{"formula": "stannite Cu2CdGeSe4", "sg": "I-42m", "xc": "r2SCAN+D3(BJ)", "remark": "doubtful: it includes the strain energy of another functional's geometry", "ΔE_f [eV atom⁻¹]": -0.39}
{"formula": "LaLuN2", "sg": "P4/mmm", "xc": "HSE06", "remark": "doubtful: it includes the strain energy of another functional's geometry", "ΔE_f [eV atom⁻¹]": -1.52}